Computed values

gaseous ZrI (name: zirconium monoiodide) was studied in ωB97M-V//ωB97X-D3(BJ) (remark: not checked against measurements; a ground state's spin is unsure), where its adiabatic IP equals 6.46 eV and its EA (adiabatic) equals 1.26 eV.
gaseous MoCl4I (name: tetrachloroiodomolybdenum) was studied in ωB97M-V//ωB97X-D3(BJ) (remark: not checked against measurements; unsure, as CCSD(T) disagrees; a ground state's spin is unsure), where its adiabatic IP equals 9.22 eV.
gaseous InH(SiMe3) (name: hydrido(trimethylsilyl)indium) was studied in ωB97M-V//ωB97X-D3(BJ) (remark: not checked against measurements), where its adiabatic IP equals 5.65 eV.
Within CCSD(T)//ωB97X-D3(BJ), gaseous RuOF2 (name: difluorooxoruthenium) (remark: not checked against measurements; a ground state's spin is unsure) is found to have an adiabatic IP of 10.79 eV.
Within CCSD(T)//ωB97X-D3(BJ), gaseous AsF2Cl (name: chlorodifluoroarsine) (remark: not checked against measurements) is found to have an adiabatic IP of 11.43 eV, an EA (adiabatic) of 1.15 eV and a vertical detachment energy of the anion of 3.49 eV.
Within ωB97M-V//ωB97X-D3(BJ), gaseous Ta(OEt) (name: ethoxotantalum) (remark: not checked against measurements; a ground state's spin is unsure) is found to have an adiabatic IP of 6.56 eV.
Within r²SCAN-D4//ωB97X-D3(BJ), gaseous GaH2Et (name: ethyldihydridogallium) (remark: not checked against measurements) is found to have an adiabatic IP of 8.55 eV, an EA (adiabatic) of 0.29 eV and a vertical detachment energy of the anion of 0.92 eV.
gaseous TaPhF3 (name: trifluoro(phenyl)tantalum) was studied in ωB97M-V//ωB97X-D3(BJ) (remark: not checked against measurements), where its adiabatic IP equals 6.60 eV.
gaseous WSCl2 (name: dichlorosulfidotungsten) was studied in B2GP-PLYP-D3(BJ)//ωB97X-D3(BJ) (remark: not checked against measurements; a ground state's spin is unsure), where its adiabatic IP equals 8.13 eV, its EA_vert equals 2.00 eV, its EA (adiabatic) equals 2.04 eV and its vertical detachment energy of the anion equals 2.12 eV.
Within ωB97M-V//ωB97X-D3(BJ), gaseous ZrCl3(NHMe2) (name: trichloro(dimethylamine)zirconium) (remark: not checked against measurements) is found to have an adiabatic IP of 5.99 eV.
gaseous SFCl (name: chlorofluorosulfur) was studied in r²SCAN-D4//ωB97X-D3(BJ), where its adiabatic IP equals 9.43 eV.
gaseous CrO2Br (name: bromodioxochromium) was studied in ωB97M-V//ωB97X-D3(BJ) (remark: not checked against measurements; unsure, as CCSD(T) disagrees; the double hybrid and the other functionals disagree; a ground state's spin is unsure), where its adiabatic IP equals 10.61 eV.
Within PBE0-D3(BJ)//ωB97X-D3(BJ), gaseous GaCl(NEtMe) (name: chloro(ethylmethylamido)gallium) (remark: not checked against measurements; the ion is at best metastable) is found to have an adiabatic IP of 6.93 eV.
Within PBE0-D3(BJ)//ωB97X-D3(BJ), gaseous BEt (name: ethylboron) (remark: not checked against measurements) is found to have an adiabatic ionization energy (AIE) including structural rearrangement of the cation of 8.15 eV.
Within B2GP-PLYP-D3(BJ)//ωB97X-D3(BJ), gaseous SiBr (name: bromosilylidyne radical) is found to have an adiabatic IP of 7.23 eV.
gaseous VMe (name: methylvanadium) was studied in B2GP-PLYP-D3(BJ)//ωB97X-D3(BJ) (remark: not checked against measurements; a structure keeps a stray imaginary mode), where its adiabatic IP equals 6.66 eV.
Within B2GP-PLYP-D3(BJ)//ωB97X-D3(BJ), gaseous FeCp(SiH3)(CO)2 (name: dicarbonyl(cyclopentadienyl)(silyl)iron) (remark: not checked against measurements; the double hybrid and the other functionals disagree; spin-contaminated) is found to have an adiabatic IP of 8.54 eV.
Within B2GP-PLYP-D3(BJ)//ωB97X-D3(BJ), gaseous RuEt(CO) (name: carbonyl(ethyl)ruthenium) (remark: not checked against measurements; a ground state's spin is unsure) is found to have an adiabatic ionization energy (AIE) including structural rearrangement of the cation of 6.98 eV, an EA (adiabatic) of 1.29 eV and a vertical detachment energy of the anion of 1.29 eV.
gaseous CH2CHCF2CF2 was studied in ωB97M-V//ωB97X-D3(BJ) (remark: not checked against measurements), where its adiabatic IP equals 8.24 eV.
Within r²SCAN-D4//ωB97X-D3(BJ), gaseous InCl2(OtBu) (name: (tert-butoxo)dichloroindium) (remark: not checked against measurements; the ion is at best metastable) is found to have an adiabatic IP of 8.94 eV.
Within ωB97M-V//ωB97X-D3(BJ), gaseous InH2(NCMe) (name: (acetonitrile)dihydridoindium) (remark: not checked against measurements) is found to have an adiabatic IP of 5.31 eV.
gaseous Al(NEtMe) (name: (ethylmethylamido)aluminium) was studied in ωB97M-V//ωB97X-D3(BJ) (remark: not checked against measurements), where its adiabatic IP equals 7.62 eV.
Within ωB97M-V//ωB97X-D3(BJ), gaseous GeH2(NCO) (name: dihydrido(isocyanato)germanium) (remark: not checked against measurements) is found to have an adiabatic IP of 7.76 eV.
Within r²SCAN-D4//ωB97X-D3(BJ), gaseous [CuF]2 (name: copper monofluoride dimer) (remark: not checked against measurements) is found to have an adiabatic IP of 8.80 eV, an EA_vert of 2.20 eV, an EA (adiabatic) of 2.25 eV and a vertical detachment energy of the anion of 2.55 eV.